Computed values

amorphous SiO₂ with 4.1 × 10¹⁴ Si-CH₃ groups/cm², etch step (*O)3Si(CH3) + HF(g) + H2O(g) → (*O)3SiF + CH4(g) + H2O(g) (HF replacing CH3, with H2O as the proton's relay), at the Si that starts bonded to O at 1.61, O at 1.64, O at 1.66 and C at 1.84 Å, whose 1.84 Å bond breaks, 1.45 nm² cell by HSE06-D3(BJ)//r²SCAN+rVV10 (remark: r2SCAN+rVV10 missed its lab check on barriers; a lower path may exist; may include the release of crowding strain; one patch of a glass that a learned potential made; one site of one small amorphous model) => activation barrier (from the adsorbed state) 2.52 eV, transition-state energy (relative to the separated reactants) 1.62 eV, reverse barrier (from the adsorbed products) 3.67 eV